Calculated properties

We ran RPA, on RPBE's structures on a (001)-oriented SrRh2Si2 surface (I4/mmm, tetragonal) and found that its OH adsorption energy E_ads calculated within the random-phase approximation (RPA) is -1.49 eV, its RPA adsorption energy of O is -1.94 eV and its E_ads(O) − E_ads(OH) (RPA) is -0.45 eV.

When a (10-10)-oriented Pd2SnSb surface (P-6m2, hexagonal) (sites: 1) is calculated with RPA, on RPBE's structures, the RPA adsorption energy of O is 1.02 eV, the OH adsorption energy E_ads calculated within the random-phase approximation (RPA) is -0.15 eV and the E_ads(O) − E_ads(OH) (RPA) is 1.17 eV.